## monoclinic ThGeN (P2₁/m)
r2SCAN results
plasma frequency: 3.54 eV
rms band velocity at the Fermi level: 5.24 ×10⁵ m/s
bulk resistivity × electron mean free path: 23.2 ×10⁻¹⁶ Ω m²
minimum plasma frequency: 1.90 eV
max. plasma freq.: 4.90 eV
ρλ product along the best axis: 12.6 ×10⁻¹⁶ Ω m²

## monoclinic Pd₈AuSb₂ (Cm)
r2SCAN results
plasma frequency: 3.84 eV
rms band velocity at the Fermi level: 4.54 ×10⁵ m/s
bulk resistivity × electron mean free path: 16.4 ×10⁻¹⁶ Ω m²
minimum plasma frequency: 3.20 eV
max. plasma freq.: 4.51 eV
ρλ product along the best axis: 12.5 ×10⁻¹⁶ Ω m²

## monoclinic MgRuAl₁₁ (C2/m)
r2SCAN results
plasma frequency: 5.27 eV
rms band velocity at the Fermi level: 6.42 ×10⁵ m/s
bulk resistivity × electron mean free path: 12.6 ×10⁻¹⁶ Ω m²
minimum plasma frequency: 4.47 eV
max. plasma freq.: 5.66 eV
ρλ product along the best axis: 10.9 ×10⁻¹⁶ Ω m²

## tetragonal Sc₄FeAg₃ (P4/mmm)
r2SCAN results
plasma frequency: 4.63 eV
rms band velocity at the Fermi level: 4.33 ×10⁵ m/s
bulk resistivity × electron mean free path: 11.2 ×10⁻¹⁶ Ω m²
minimum plasma frequency: 3.92 eV
max. plasma freq.: 4.95 eV
ρλ product along the best axis: 9.64 ×10⁻¹⁶ Ω m²

## orthorhombic V₂BC (Cmcm)
r2SCAN results
plasma frequency: 4.08 eV
rms band velocity at the Fermi level: 3.45 ×10⁵ m/s
bulk resistivity × electron mean free path: 10.9 ×10⁻¹⁶ Ω m²
minimum plasma frequency: 3.71 eV
max. plasma freq.: 4.27 eV
ρλ product along the best axis: 9.94 ×10⁻¹⁶ Ω m²

## tetragonal TiTa₄Nb₄ (I4/mmm)
r2SCAN results
plasma frequency: 5.21 eV
rms band velocity at the Fermi level: 3.72 ×10⁵ m/s
bulk resistivity × electron mean free path: 7.40 ×10⁻¹⁶ Ω m²
minimum plasma frequency: 4.45 eV
max. plasma freq.: 6.46 eV
ρλ product along the best axis: 4.91 ×10⁻¹⁶ Ω m²

## monoclinic CsAu₃Si (C2/m)
r2SCAN results
plasma frequency: 3.12 eV
rms band velocity at the Fermi level: 6.66 ×10⁵ m/s
bulk resistivity × electron mean free path: 36.2 ×10⁻¹⁶ Ω m²
minimum plasma frequency: 1.55 eV
max. plasma freq.: 4.41 eV
ρλ product along the best axis: 20.2 ×10⁻¹⁶ Ω m²

## orthorhombic ZrCoAs (Pnma)
r2SCAN results
plasma frequency: 0.90 eV
rms band velocity at the Fermi level: 1.61 ×10⁵ m/s
bulk resistivity × electron mean free path: 109 ×10⁻¹⁶ Ω m²
minimum plasma frequency: 0.82 eV
max. plasma freq.: 0.97 eV
ρλ product along the best axis: 91.7 ×10⁻¹⁶ Ω m²

## HfRhIrSn (I-4m2)
r2SCAN results
plasma frequency: 2.14 eV
rms band velocity at the Fermi level: 4.43 ×10⁵ m/s
bulk resistivity × electron mean free path: 52.7 ×10⁻¹⁶ Ω m²
minimum plasma frequency: 1.51 eV
max. plasma freq.: 3.02 eV
ρλ product along the best axis: 31.9 ×10⁻¹⁶ Ω m²

## delta-Ga
r2SCAN results
plasma frequency: 6.67 eV
rms band velocity at the Fermi level: 9.50 ×10⁵ m/s
bulk resistivity × electron mean free path: 11.2 ×10⁻¹⁶ Ω m²
minimum plasma frequency: 6.61 eV
max. plasma freq.: 6.79 eV
ρλ product along the best axis: 10.5 ×10⁻¹⁶ Ω m²

## orthorhombic BaNi₅Ge₃ (Cmcm)
r2SCAN results
plasma frequency: 2.68 eV
rms band velocity at the Fermi level: 2.88 ×10⁵ m/s
bulk resistivity × electron mean free path: 21.2 ×10⁻¹⁶ Ω m²
minimum plasma frequency: 2.30 eV
max. plasma freq.: 3.11 eV
ρλ product along the best axis: 16.2 ×10⁻¹⁶ Ω m²

## monoclinic TaFe₂Pd₈ (C2/m)
r2SCAN results
plasma frequency: 3.06 eV
rms band velocity at the Fermi level: 3.16 ×10⁵ m/s
bulk resistivity × electron mean free path: 18.9 ×10⁻¹⁶ Ω m²
minimum plasma frequency: 2.88 eV
max. plasma freq.: 3.27 eV
ρλ product along the best axis: 16.3 ×10⁻¹⁶ Ω m²

## tetragonal TaNb₂Mn (I4/mmm)
r2SCAN results
plasma frequency: 6.22 eV
rms band velocity at the Fermi level: 6.01 ×10⁵ m/s
bulk resistivity × electron mean free path: 8.06 ×10⁻¹⁶ Ω m²
minimum plasma frequency: 4.70 eV
max. plasma freq.: 6.86 eV
ρλ product along the best axis: 6.70 ×10⁻¹⁶ Ω m²

## rhombohedral Na₄Pu₃HfTe₈ (R-3m)
r2SCAN+rVV10 results
plasma frequency: 0.45 eV
rms band velocity at the Fermi level: 0.67 ×10⁵ m/s
bulk resistivity × electron mean free path: 197 ×10⁻¹⁶ Ω m²
minimum plasma frequency: 0.20 eV
max. plasma freq.: 0.53 eV
ρλ product along the best axis: 141 ×10⁻¹⁶ Ω m²

## Fr2GdF6 (P-62m)
r2SCAN results
plasma frequency: 0.61 eV
rms band velocity at the Fermi level: 0.49 ×10⁵ m/s
bulk resistivity × electron mean free path: 71.2 ×10⁻¹⁶ Ω m²
minimum plasma frequency: 0.29 eV
max. plasma freq.: 0.97 eV
ρλ product along the best axis: 30.2 ×10⁻¹⁶ Ω m²

## tetragonal Ca₂Rh₅InB₂ (P4/mbm)
r2SCAN results
plasma frequency: 3.47 eV
rms band velocity at the Fermi level: 4.55 ×10⁵ m/s
bulk resistivity × electron mean free path: 20.6 ×10⁻¹⁶ Ω m²
minimum plasma frequency: 3.19 eV
max. plasma freq.: 3.97 eV
ρλ product along the best axis: 15.4 ×10⁻¹⁶ Ω m²

## MnPd2Zn (Pmmm)
r2SCAN results
plasma frequency: 3.91 eV
rms band velocity at the Fermi level: 6.20 ×10⁵ m/s
bulk resistivity × electron mean free path: 21.9 ×10⁻¹⁶ Ω m²
minimum plasma frequency: 3.38 eV
max. plasma freq.: 4.39 eV
ρλ product along the best axis: 17.8 ×10⁻¹⁶ Ω m²

## Na4CdTl3 (P-4m2)
r2SCAN results
plasma frequency: 3.41 eV
rms band velocity at the Fermi level: 7.07 ×10⁵ m/s
bulk resistivity × electron mean free path: 31.7 ×10⁻¹⁶ Ω m²
minimum plasma frequency: 3.02 eV
max. plasma freq.: 3.59 eV
ρλ product along the best axis: 28.4 ×10⁻¹⁶ Ω m²

## monoclinic La₂Ni₁₂P₅ (P2₁/m)
r2SCAN results
plasma frequency: 1.85 eV
rms band velocity at the Fermi level: 1.59 ×10⁵ m/s
bulk resistivity × electron mean free path: 25.4 ×10⁻¹⁶ Ω m²
minimum plasma frequency: 1.43 eV
max. plasma freq.: 2.29 eV
ρλ product along the best axis: 17.8 ×10⁻¹⁶ Ω m²

## hexagonal Sr₃MnN₃ (P6₃/m)
r2SCAN results
plasma frequency: 1.54 eV
rms band velocity at the Fermi level: 1.93 ×10⁵ m/s
bulk resistivity × electron mean free path: 43.1 ×10⁻¹⁶ Ω m²
minimum plasma frequency: 0.42 eV
max. plasma freq.: 2.60 eV
ρλ product along the best axis: 15.3 ×10⁻¹⁶ Ω m²

## MgNbCoIr (F-43m)
r2SCAN results
plasma frequency: 2.63 eV
rms band velocity at the Fermi level: 3.05 ×10⁵ m/s
bulk resistivity × electron mean free path: 23.9 ×10⁻¹⁶ Ω m²

## tetragonal LaHfZrIr₂ (I-4m2)
r2SCAN results
plasma frequency: 3.53 eV
rms band velocity at the Fermi level: 3.85 ×10⁵ m/s
bulk resistivity × electron mean free path: 16.0 ×10⁻¹⁶ Ω m²
minimum plasma frequency: 3.02 eV
max. plasma freq.: 3.76 eV
ρλ product along the best axis: 14.4 ×10⁻¹⁶ Ω m²

## monoclinic Pt₈Ga₂Si (C2/m)
r2SCAN results
plasma frequency: 3.43 eV
rms band velocity at the Fermi level: 4.16 ×10⁵ m/s
bulk resistivity × electron mean free path: 19.3 ×10⁻¹⁶ Ω m²
minimum plasma frequency: 2.48 eV
max. plasma freq.: 3.96 eV
ρλ product along the best axis: 15.4 ×10⁻¹⁶ Ω m²

## monoclinic Ba₃In₂Sn₄ (C2/m)
r2SCAN results
plasma frequency: 1.23 eV
rms band velocity at the Fermi level: 3.89 ×10⁵ m/s
bulk resistivity × electron mean free path: 135 ×10⁻¹⁶ Ω m²
minimum plasma frequency: 0.90 eV
max. plasma freq.: 1.45 eV
ρλ product along the best axis: 105 ×10⁻¹⁶ Ω m²

## LaIrAs (P63/mmc)
r2SCAN results
plasma frequency: 4.45 eV
rms band velocity at the Fermi level: 4.15 ×10⁵ m/s
bulk resistivity × electron mean free path: 11.8 ×10⁻¹⁶ Ω m²
minimum plasma frequency: 3.15 eV
max. plasma freq.: 4.98 eV
ρλ product along the best axis: 10.2 ×10⁻¹⁶ Ω m²

## trigonal Mn₂RhTe₆ (P-31m)
r2SCAN+rVV10 results
plasma frequency: 2.63 eV
rms band velocity at the Fermi level: 5.24 ×10⁵ m/s
bulk resistivity × electron mean free path: 39.6 ×10⁻¹⁶ Ω m²
minimum plasma frequency: 2.33 eV
max. plasma freq.: 2.77 eV
ρλ product along the best axis: 36.5 ×10⁻¹⁶ Ω m²

## rhombohedral Pu₂Rh₃Al (R-3m)
r2SCAN results
plasma frequency: 2.72 eV
rms band velocity at the Fermi level: 2.84 ×10⁵ m/s
bulk resistivity × electron mean free path: 20.6 ×10⁻¹⁶ Ω m²
minimum plasma frequency: 2.56 eV
max. plasma freq.: 3.02 eV
ρλ product along the best axis: 17.4 ×10⁻¹⁶ Ω m²

## cubic MgPt (Pm-3m)
r2SCAN results
plasma frequency: 7.54 eV
rms band velocity at the Fermi level: 8.56 ×10⁵ m/s
bulk resistivity × electron mean free path: 7.96 ×10⁻¹⁶ Ω m²

## cubic Mg₂Pd (Fd-3m)
r2SCAN results
plasma frequency: 4.29 eV
rms band velocity at the Fermi level: 5.87 ×10⁵ m/s
bulk resistivity × electron mean free path: 17.2 ×10⁻¹⁶ Ω m²

## trigonal Zr₁₀GaSb₆ (P-31m)
r2SCAN results
plasma frequency: 2.42 eV
rms band velocity at the Fermi level: 3.16 ×10⁵ m/s
bulk resistivity × electron mean free path: 30.0 ×10⁻¹⁶ Ω m²
minimum plasma frequency: 1.76 eV
max. plasma freq.: 3.37 eV
ρλ product along the best axis: 16.8 ×10⁻¹⁶ Ω m²

## rhombohedral La₆RhIrIn₂ (R-3)
r2SCAN results
plasma frequency: 2.66 eV
rms band velocity at the Fermi level: 3.32 ×10⁵ m/s
bulk resistivity × electron mean free path: 24.8 ×10⁻¹⁶ Ω m²
minimum plasma frequency: 2.63 eV
max. plasma freq.: 2.71 eV
ρλ product along the best axis: 24.6 ×10⁻¹⁶ Ω m²

## rhombohedral Y₂Ru₃Ir (R-3m)
r2SCAN results
plasma frequency: 3.19 eV
rms band velocity at the Fermi level: 2.99 ×10⁵ m/s
bulk resistivity × electron mean free path: 17.6 ×10⁻¹⁶ Ω m²
minimum plasma frequency: 2.65 eV
max. plasma freq.: 3.42 eV
ρλ product along the best axis: 15.4 ×10⁻¹⁶ Ω m²